Computed values

Sb1 Sc3 Se2 (010) surface in C2/c, 17.6 Å film; MACE-MPA-0 (machine-learned potential); surface formation energy: 0.74 J/m2
B2 C1 Rh2 Y1 in Fmmm; SevenNet-0 (machine-learned potential); volume per atom: 12.5 A^3/atom
As4 Ga3 In1 in P3m1, lead-for-indium substitution ($\mathrm{Pb_{In}}$), 1 in 4; r2SCAN+rVV10 (remark: doubtful: it includes the strain energy of another functional's geometry); ΔE$_{sub}$: 1.56 eV
Bi1 Mg4 Pd1 (001) surface in C2/c, 7.9 Å film; DFT-HSE06; density of states N(E) averaged over approximately E$_F$ ± 0.2 eV: 0.318 states/eV per atom
Au15 Pt1 in P$\bar{6}$m2, neutral gold monovacancy ($\mathrm{V_{Au}}$) (site 5 of 5), 32-atom cell; DFT-HSE06; density of states N(E) averaged over approximately E$_F$ ± 0.4 eV: 0.273 states/eV per atom
As1 P2 Rb6 Tl3 in C2; MACE-MPA-0+D3(BJ) (machine-learned potential); volume per atom: 36.7 A^3/atom
Ca1 Mn1 Sb2 (100) surface in P4/nmm, 8.6 Å film; HISS (remark: not the ground state; doubtful: it includes the strain energy of another functional's geometry); surface formation energy: 0.99 J/m2
CoPtCu4 in P-3m1; optPBE-vdW (remark: doubtful: it includes the strain energy of another functional's geometry); enthalpy of formation: 0.04 eV per atom